aqueous-phase H2O2 oxidation of the Si(OH)3-SiH3 cluster model of Si at its Si-Si bond, 1 further explicit water, etchant at 1 mol/L, an alternative to the lowest path found, one-step oxidation
functional: ωB97M-V/SMD//B3LYP-D4
remark: this method missed its lab check; probably too high, as this functional overestimates saddles with a long O-O bond
effective activation Gibbs energy at 25 °C (maximum rise above the lowest preceding minimum, reactants included): 138.2 kJ mol⁻¹